[r²SCAN+U+rVV10] CoO (space group P4/nmm): net magnetic moment = 0.00 μB/atom
[HSE] InPaO4 (space group C2/c): computed least direct gap = 4.62 eV, computed band gap with spin-orbit coupling = 4.53 eV
[r²SCAN+rVV10] TiTaO4 (space group P2/m): density = 6.50 g/cm³, energy above competing phases = 257 meV/atom, cohesive energy = 7.05 eV/atom
[r²SCAN] Ni3InSnS2 (space group C2/m): net magnetic moment = 0.00 μB/atom
[r²SCAN+rVV10] BeReON2H (space group R3m): shear modulus = 107 GPa, Young's modulus = 279 GPa
[r²SCAN] V10Re3Fe3Sb2 (space group I4/mmm): net magnetic moment = 0.00 μB/atom
[r²SCAN's bands and phonons, by Fröhlich's formula] antifluorite Rb2Se (space group Fm-3m): Fröhlich coupling α of the more strongly coupled carrier, with r2SCAN's phonons = 8.8
[r²SCAN] LiMgZnBeScSe5 (space group Pm): density = 4.41 g/cm³, energy above competing phases = 51 meV/atom, cohesive energy = 3.86 eV/atom
[r²SCAN] Hf3TaC3N (space group Pm-3m): volume = 11.9 Å³/atom
[r²SCAN] BaMn4FeGe3 (space group P4/mmm): surface energy of the lowest termination of the easiest face = 0.71 J/m²
[GGA-PBEsol] Tl2TiF6 (space group P-3m1), (10-10) surface: surface energy = 0.12 J/m2
[rev-vdW-DF2] MgSnS3 (space group Cmc2_1): volume = 23.3 Å³/atom
[HSE] Tl2W2O7 (space group P2_1/c): computed band gap = 2.99 eV
[r²SCAN+U] Ca4Fe14O25 (space group C2): density = 4.49 g/cm³, energy above competing phases = 42 meV/atom
[r²SCAN] Li13W15N28 (space group R-3): formation energy = -0.66 eV/atom
[r²SCAN] MgPdSn (space group F-43m), (110) face: work function = 4.17 eV